- FeAu2Cu (P4/mmm): DFT-PBEsol lowest optical phonon at the zone centre (negative if imaginary) 73.96 cm⁻¹
- TaPtAl (F-43m): DFT-PBEsol energy of formation -0.65 eV/atom
- Pb2CdSnTe4 (R3m): B3LYP theoretical smallest direct gap 1.329 eV
- ordered Ga0.4Sc0.4Al0.2N (R3m), external pressure of 3 GPa: DFT-r2SCAN volume 9.8 Å³/atom
- TaNb3Mo4 (Pmmm): PET-OMat-S (machine-learned potential) energy of formation -0.11 eV/atom
- ZrNbSb (I4/mmm): PET-MAD-S 1.6 (machine-learned potential) (remark: without LO-TO splitting) top optical phonon 219 cm-1
- CaF2-type NiSi2, ε = +3% along [110], all other strain components zero: DFT-HSE06 theoretical band gap 0.00 eV
- ordered BiSbS1.5Te1.5 (R-3m), strained +2.25% in shear between [1-100] and [0001]: PET-MAD-S 1.6+D3(BJ) (machine-learned potential) energy relative to the unstrained cell 0.953 meV/atom, shear stress 0.452 GPa
- ScAg3As2O8 (C2/m), +3% uniaxial strain along [010], other dimensions held: MACE-MPA-0 (machine-learned potential) energy relative to the unstrained cell 4.818 meV/atom, uniaxial stress, positive in tension 3.524 GPa
- Na4Ca4As3P (P-43m): DFT-PBEsol energy of formation -0.84 eV/atom
- WSbO4 (Pnc2): DFT-PBEsol energy of formation -1.68 eV/atom
- ScTi2InN (P4/mmm): DFT-r2SCAN (remark: doubtful: the cell and its end members may not have kept one structure) energy of mixing from Ti3InN and Sc3InN in the Pm-3m structure 29.42 meV/atom
- ScAlN2 (Pmc21), +1.5% uniaxial strain along [010]: PET-MAD-S 1.6 (machine-learned potential) (remark: doubtful: it relaxed to a cell whose proportions differ from the given one's by over 8%) energy relative to the unstrained cell 1.162 meV/atom, uniaxial stress, positive in tension 1.810 GPa
- fct CoPt, uniaxially strained by -1% along [001]: SevenNet-l3i5 (machine-learned potential) (remark: without LO-TO splitting) top optical phonon 227 cm-1
- Ba2CuS3 (Immm): DFT-HSE06 theoretical band gap 0.00 eV
- monoclinic SiAs, external pressure of 1.5 GPa: PET-OMat-S+D3(BJ) (machine-learned potential) (remark: without LO-TO splitting) top optical phonon 514 cm-1
- Ta3Se (Pm-3n): DFT-r2SCAN volume 17.1 Å³/atom
- Pt8NiPd (P4/m), +1.6% biaxial strain in the (001) plane, other dimensions held: HSEsol (remark: doubtful) energy relative to the unstrained cell 12.61 meV/atom, mean in-plane stress, positive in tension 8.319 GPa
- MgZnSi2P4 (I-4): DFT-r2SCAN hole mass (harmonic mean over directions) 0.331 m_e
- ScAlTa2O8 (Cmmm): DFT-PBEsol transverse speed of sound in a polycrystal 3.910 km/s, elastic Debye temperature 582.2 K
- Nb2IrPd (P4/mmm): DFT-PBEsol density of states within about 0.2 eV of the Fermi level 0.773 states/eV per atom, mean Fermi velocity 5.029 10⁵ m/s, shear modulus (Hill average) 104.3 GPa, Young's modulus (Hill average) 273.3 GPa, elastic constant C11 432.4 GPa, elastic constant C12 115.9 GPa
- Ca2Al3 (Immm): DFT-HSE06 theoretical band gap 0.00 eV
- CaBr4 (P-1): DFT-PBEsol highest zone-centre vibration of the computed cell 231.8 cm⁻¹
- Sc2WN4 (Fddd): vdW-DF2 volume 13.9 Å³/atom